DFT results

With r²SCAN+rVV10, we obtain for the 8-cation-layer α-Al2O3(01-12) slab (corundum, R-3c) in vacuum (indexed on a 4.8 × 4.8 × 13.0 Å cell, with 3 H2O taken up on each face per 24 Å² cell) (remark: not checked against measurements) a tensile (+) or compressive (−) surface stress along the cell's 4.75 Å axis of -0.47 N/m, a diagonal component of the surface stress tensor perpendicular to the 4.75 Å lattice vector (tension taken as positive) of 0.54 N/m and an unsigned shear surface stress along the cell's 4.75 Å side of 1.40 N/m.